DFT results

## Hf2N2O in I4/mmm, tetragonal
HSE06 results
computed band gap: 3.0 eV

## BiCaFSe2 in P4/nmm, tetragonal
r2SCAN results
hole mass (harmonic mean over directions): 0.175 m_e
median energy of the optical transitions: 2.216 eV

## TlGaF6 in R-3, on the lattice of InGaF6
GW (G0W0@r²SCAN) results
computed band gap: 6.1 eV

## Al4CF6O in R3m, rhombohedral
rVV10 results
computed band gap: 2.5 eV